Simulation summary

We ran ωB97M-V//PBE0-D3(BJ) on the gas-phase reaction Al(CH3CH(CH2)CH3)2(hfac) → Al(CH3CH(CH2)CH3)(CH3CHCH2)(hfac) + CH3 (hfac: hexafluoroacetylacetonate) (remark: not checked against measurements) and found that its enthalpy of reaction at 298 K is 265.5 kJ mol⁻¹.
When Ru(cyclo[CCHCHCHCH])/Ru(101̄5) is calculated with optB88-vdW//rev-vdW-DF2 (remark: the same calculation in rev-vdW-DF2 missed its lab check), the E_f [reference phases: Ru(s), CH₄(g), H₂(g)] is 4.22 eV.
When an O atom (bonded to 3 Ga; 3.50 Å from the defect) at interstitial H (charge +1; as a hydroxyl; nearest metals Ga at 2.4 Å, Ga at 2.4 Å, Ga at 2.7 Å, Ga at 2.7 Å and Ga at 2.7 Å) in amorphous form of Ga₂O₃ is calculated with LAK on r2SCAN geometries (remark: such values missed their lab check; a learned potential made the glass), the ¹⁷O QCC (C_Q) is 5.55 MHz.
When the reaction Si-N + H2O → Si-OH + H-N of one molecule with one Si-N bond in H-containing amorphous SiOCN (11 at.% H, simulated as Si₄₀O₄₀N₁₈C₁₀H₁₄) (one typical scissile bond of 1.73 Å, first coordination shell of the attacked Si: 2 O, 1 N, 1 C, of the leaving N: 3 Si at 116° and 118° from the bond) is calculated with r2SCAN+rVV10 (remark: this method missed its lab check on reaction energies; the glass is a bond-switching model; the attacked bond doesn't fully break), the E(product) − E(empty glass) − E(free molecule) is 0.84 eV.
When Znᵢ diffusion in N1 Zr1 in Fm3̄m is calculated with r²SCAN, the net Bader charge of the Zn atom in the transition state is 0.51 e, the magnetic moment of Zn at the transition state is 0.0 Bohr magnetons, the V_rel (saddle point) is 20.2 Å³, the minimum Zn-N distance at the transition state is 1.83 Å and the minimum Zn-Zr distance at the transition state is 2.25 Å.
When the carbon–hafnium neutral-atom pair in isolation (lowest-energy electronic state found) is calculated with scalar-relativistic r2SCAN, the energy of the second-lowest electron configuration found relative to the lowest at r = 1.1 Å is 0.03 eV and the energy of the second-lowest electron configuration found relative to the lowest at r = 1.2 Å is 0.02 eV.
We ran r2SCAN ΔSCF on r2SCAN+rVV10 geometries on a Cl atom (bonded to Ga) of intact adsorbed GaCl3 on clean Si(100)-p(2×2) surface with asymmetric dimers (θ = 0.85 nm⁻²) (remark: its lab check passed, but had no case like this; partly dissociated, with a bond stretched by over 18%; at best metastable, as a reacted form is lower) and found that its Cl 2p3/2 binding energy (referenced to the vacuum level of the adsorbate-free surface, calibrated to one measured line) is 204.09 eV.
We ran PBEsol on r2SCAN geometries on a single Sb atom inserted into an amorphous SiCN:H network with 39 at.% H (total charge 0, sample mean over the set of cells) (remark: not checked against measurements; the glass is a bond-switching model) and found that its migration barrier over 10 Å from the lowest-energy site is 2.50 eV.
We ran HSE06-D3(BJ)//r2SCAN+rVV10 with a ωB97M-V cluster correction on the reaction N-H* + SiH3(NiPr2) → N-SiH2(NiPr2)* + H2 (first ligand exchange) on β-Si₃N₄(0001) surface with 6.0 NH₂/nm² and 6.0 NH/nm² (cell area 1.50 nm²) (remark: r2SCAN+rVV10 missed its lab check on barriers; a higher saddle may lie on the way) and found that its E_act (adsorbed reactants → TS) is 1.59 eV, its barrier height measured from the separated reactants is 0.98 eV, its activation barrier for the reverse reaction, starting from the adsorbed products is 2.10 eV and its overall energy barrier including desorption (largest rise from any state to a subsequent one) is 1.59 eV.
We ran RPBE ΔSCF on r2SCAN+rVV10 geometries on a C atom (bonded to F and 2 C; one of 2 alike) of intact adsorbed hexafluorobutadiene on bare TiN(100) (coverage 0.86 per nm²) (remark: not checked against measurements; partly dissociated, with a bond stretched by over 18%; at best metastable, as a reacted form is lower) and found that its core-level C 1s binding-energy shift (relative to C bonded to 2 C and F in gaseous C4F6, after adding the adsorbate-free surface's work function) is -4.87 eV.
We ran rev-vdW-DF2//r2SCAN+rVV10 on the reaction O-H* + (O)2SiCl2* → (O)3SiCl* + HCl (later ligand exchange; following O-H* + SiCl4 → O-SiCl3* + HCl and then O-H* + O-SiCl3* → (O)2SiCl2* + HCl; the grafted Si is bonded to two O of the surface) on a-SiO₂ surface, OH coverage 4.1 nm⁻² (1.45 nm² supercell) (remark: r2SCAN+rVV10 missed its lab check on barriers; a higher saddle may lie on the way; may be largely strain; one patch of a glass that a learned potential made) and found that its ΔE‡ is 1.89 eV and its Ea,rev (from adsorbed products) is 1.14 eV.
We ran HISS on a substitutional rhenium impurity at the hafnium site in monoclinic HfO₂ in P2₁/c (N↑ − N↓ equivalent to 2 μB at q = -1 and 3 μB at q = -2) (remark: a lower electronic state was found; one charge is never the lowest (negative U); the spin is unsure; from an extrapolated curve; such values missed their lab check) and found that its structural relaxation energy of the q = -2 state from the atomic positions of the q = -1 state is 3.31 eV.
We ran RPBE + transition-state theory with r2SCAN vibrations on Al3 Ni5 in Cmmm (stoichiometric compound, cell setting with a < b) (remark: the same calculation in r2SCAN missed its lab check on diffusion in compounds; a lower path may exist) and found that its diffusion activation energy Q in the a direction at 300 °C for net transport of entire formula units (not tracer diffusion) is 3.29 eV, its log10 Da of whole formula units (Da in cm²/s, net transport along a, not tracer) at 100 °C is -44.3, its log10 Da of whole formula units (Da in cm²/s, net transport along a, not tracer) at 300 °C is -28.8 and its log10 Da of whole formula units (Da in cm²/s, net transport along a, not tracer) at 400 °C is -24.5.
When polar Pca2₁ orthorhombic ZrO₂ (film orientation (001), biaxial strain -1%, domain state: single, tensor axes: 1 = long axis, 3 = P direction from the fluorite reference) is calculated with r2SCAN+rVV10 (remark: not checked against measurements), the piezoelectric stress constant e33 is -1.33 C/m2, the piezoelectric stress constant e31 is -1.23 C/m2, the piezoelectric stress constant e32 is -1.91 C/m2, the piezoelectric stress constant e15 is -0.15 C/m2 and the piezoelectric stress constant e24 is 0.79 C/m2.
When gaseous MoO(OSiH2OSiH2OSiH2OSiH2F)F3 is calculated with ωB97X-D3(BJ), the dipole moment is 1.97 D.
We ran rev-vdW-DF2 on an ordered monolayer of the carboxylic acid C5H10O2 (R-COOH → RCOO* + ½ H2, R = butyl) on bare Cu(100) (4.51 molecules per nm², 2 per cell) (remark: this kind of calculation missed its lab check; such changes were mostly too negative) and found that its coating-induced work function change is -1.00 eV.
When the Σ17[001](530) symmetric tilt GB in BCC Mo is calculated with PBEsol (remark: not checked against measurements), the W_sep (work of separation) is 4.83 J/m².
We ran DD-r2SCAN on a complex of a substitutional silicon impurity at the gallium site and an oxygen vacancy in Ga1 In1 O4 Zn1 in P2/m (ordered-cation cell, O site, neighbours 1 Ga + 3 In, d_avg = 2.15 Å, M = 1 μB (q = +2), M = 0 μB (q = +1), metastable at q = +1) (remark: one charge is never the lowest (negative U); the pair isn't bound at some charges) and found that its configuration-coordinate difference ΔQ between the q = +2 and q = +1 equilibrium geometries is 3.73 amu^½ Å and its maximum atomic displacement between charge states +2 and +1 is 0.20 Å.
When Ga and Lu co-doped wurtzite AlN (16.7% and 16.7% of cation sites, respectively) (zero stress, one Al₃₂Ga₈Lu₈N₄₈ special quasirandom structure (SQS)) is calculated with r2SCAN+rVV10, the cell volume divided by the number of cation sites is 22.82 Å³, the axial ratio is 1.582 and the ū (cell-averaged internal parameter) is 0.3849.
We ran HSE06 on an O vacancy with added H near the interface of amorphous SiO2 on amorphous InGaZnO4 (6.4 Å into the amorphous InGaZnO4 from interface 1) (remark: one site in one model; a nearby site is lower; a lower state of another sort isn't counted; a lower structure may be missing; the passivant doesn't stay bonded at the defect; binding against interstitial H probably comes from the glass's unlike sites, not an attraction; includes a wider rearrangement of the stack; an unsure charge correction; not checked against measurements) and found that its Eb (positive if bound) vs. interstitial H 6.0 Å into amorphous InGaZnO₄, EF at mid-gap of amorphous InGaZnO₄ is 0.81 eV.
We ran transition-state theory on ωB97M-V//r2SCAN+rVV10 on the reaction Ge-H* + SiH2Cl2 → Ge-Cl* + SiH3Cl on Ge(100)-(2×1), with one H on each dimer atom (1.28 nm² cell, gas at 10 Pa) (remark: r2SCAN+rVV10 missed its lab check on sticking probabilities) and found that its common logarithm of the net per-site reaction rate in s⁻¹ at 150 °C, competition from other reactions ignored is -13.9, its common logarithm of the net per-site reaction rate in s⁻¹ at 250 °C, competition from other reactions ignored is -11.1, its common logarithm of the net per-site reaction rate in s⁻¹ at 350 °C, competition from other reactions ignored is -9.2 and its common logarithm of the net per-site reaction rate in s⁻¹ at 450 °C, competition from other reactions ignored is -7.8.
When As on N's site in wurtzite GaN in P63mc (charge +1, spin 1/2, about C1 symmetry, nucleus: Ga with 3 N at 1.92 to 1.93 Å and 1 As at 2.28 Å, 2.28 Å from the atom with the most spin) is calculated with HSE06, the ⁶⁹Ga nuclear quadrupole coupling eQV_zz/h is 16.2 MHz, the ηQ is 0.35, the spin density integrated over the atom's Voronoi cell is 0.004 electrons, the PAW-sphere s spin population of the atom is -0.003 electrons, the atomic p spin population ρp (PAW sphere) is -0.003 electrons and the integrated d spin density inside the atomic PAW sphere is 0.005 electrons.
We ran PBEsol ΔSCF on r2SCAN+rVV10 geometries on an O atom (in C5MoO5; bonded to C, and to Ru of the surface; one of 2 alike) of reacted Mo(CO)6 (split into C5MoO5 (on Al and Ru) and CO (on Al and Ru)) on bare RuAl(110) (coverage 1.00 per nm²) (remark: not checked against measurements; other products may be lower) and found that its O 1s XPS chemical shift (work function of the adsorbate-free surface added) from O bound to C in gas-phase molybdenum hexacarbonyl is -4.04 eV.
When an O atom (bonded to 3 In and 1 Ga at 1.88 to 2.38 Å) in amorphous indium gallium zinc oxide with an atomic ratio of In:Ga:Zn = 3:1:1 (quenched, defect-free, sample ID 1) is calculated with LAK on r2SCAN geometries (remark: such values missed their lab check; a learned potential made the glass), the ¹⁷O QCC (C_Q) is -2.05 MHz.